Computed values

DFT (r2SCAN) predicts that the (112) InAlSb₂ surface (P4̄m2, no. 115) has an IP of 4.93 eV.